| Compound | Space group | System | Theory | Result | experimental value |
|---|---|---|---|---|---|
| FeCuGaAl | #99 | at a pressure of 8 GPa | GGA-PBE | lattice constant a 2.906 Å; lattice constant c 5.709 Å; density 7.443 g/cm³; mean distance to the nearest neighbour 2.472 Å; mean distance from the Ga site to its 12 nearest neighbours 2.623 Å | - |
| WMoO₆ | #6 | -1.2% [010] uniaxial strain | rVV10 | lattice constant a 3.889 Å; lattice constant b 3.701 Å; lattice constant c 7.350 Å; density 6.061 g/cm³; mean distance to the nearest neighbour 1.787 Å; shortest distance from Mo to its first shell of neighbours 1.686 Å | - |
| HfZrMn₄ | #186 | magnetic ordering: ferromagnetic | GGA-PBEsol | lattice constant a 4.844 Å; lattice constant c 8.060 Å; density 9.925 g/cm³; mean distance to the nearest neighbour 2.543 Å | - |
| Mg₄As₂O₉ | #165 | -2.4% (0001) biaxial strain | GGA-PBE | lattice constant a 4.946 Å; lattice constant c 13.87 Å; density 4.421 g/cm³; mean distance to the nearest neighbour 1.883 Å; shortest distance from Mg to its first shell of neighbours 1.997 Å; longest distance from Mg to its first shell of neighbours 2.195 Å | - |
| Pt₃NiSi₄ | #6 | - | GGA-PBE | lattice constant a 5.502 Å; lattice constant b 3.572 Å; lattice constant c 5.942 Å; density 10.75 g/cm³; mean distance to the nearest neighbour 2.390 Å; β of the conventional cell 90.20 ° | - |
| ScNi₂ | #227 | - | GGA-PBEsol | lattice constant a 6.813 Å; density 6.820 g/cm³; mean distance to the nearest neighbour 2.547 Å; shortest distance from Ni to its first shell of neighbours 2.409 Å; longest distance from Ni to its first shell of neighbours 2.409 Å | a = 6.926 Å (C15 Cu2Mg type) |
| LuMn4As2 | P42/mnm | - | GGA-PBE | lattice constant a 7.241 Å; lattice constant c 3.820 Å | - |
| Li₂NbBiO₆ | #148 | - | GGA-PBE | lattice constant a 5.266 Å; lattice constant c 14.46 Å; density 5.907 g/cm³; mean distance to the nearest neighbour 1.986 Å | - |
| AlN | - | -0.75% (0001) biaxial strain | GGA-PBE | lattice constant a 3.105 Å; lattice constant c 5.037 Å; density 3.237 g/cm³; mean distance to the nearest neighbour 1.893 Å; shortest distance from Al to its first shell of neighbours 1.893 Å; longest distance from Al to its first shell of neighbours 1.911 Å | unstrained AlN (P63mc): a = 3.11, c = 4.98 Å (bulk), density = 3.3 g/cm³ (ceramic, 99% purity) |
| FePtPdNi | #47 | -2.4% (100) biaxial strain | GGA-PBEsol | lattice constant a 3.727 Å; lattice constant b 3.697 Å; lattice constant c 3.717 Å; density 13.49 g/cm³; mean distance to the nearest neighbour 2.621 Å; shortest distance from Pd to its first shell of neighbours 2.621 Å | - |
| Sn₅MgO₆ | #99 | +1.6% (001) biaxial strain | r²SCAN+D3(BJ) | lattice constant a 3.881 Å; lattice constant c 14.01 Å; density 5.618 g/cm³; mean distance to the nearest neighbour 2.171 Å; shortest distance from O to its first shell of neighbours 1.981 Å; longest distance from O to its first shell of neighbours 2.261 Å | - |
| Li₂MnPtO₄ | #13 | - | PBE+U | lattice constant a 5.197 Å; lattice constant b 6.248 Å; lattice constant c 5.350 Å; β of the conventional cell 109.1 ° | - |